Calculated properties

Crystal, Symmetry, Case, Functional, Remark, "Theoretical strength in uniaxial strain, taken at the first true-stress peak [GPa]", ε_eng at peak tensile stress [%]
Ge1 Te1, R3m, "polar rhombohedral structure, in uniaxial strain normal to (0001), lateral lattice held", RPBE, not checked against measurements; the functionals may not fail in the same way, 0.88, 9.0
Al3 Nb1, I4/mmm, "D0₂₂ structure, uniaxial strain (not stress) normal to (100), lateral lattice constrained", RPBE, not checked against measurements; in r2SCAN an instability sets in before the peak, 27.0, 24